Computed values

## Pd-segregated Mo(110)/Ru(0001) coincidence interface, most stable site, one solute atom per 1.05 nm², matched at 15:16 surface cells, rotated by 24.7°, Ru strained by 3% and 0.9%
r²SCAN results
remark: an idealized interface, with no sites tried inside the Ru
shortest Pd-Ru distance from the solute: 2.58 Å
shortest Pd-Mo distance from the solute: 2.63 Å
Bader charge of the Pd solute: -0.77 e
Voronoi volume of the Pd solute: 16.2 Å³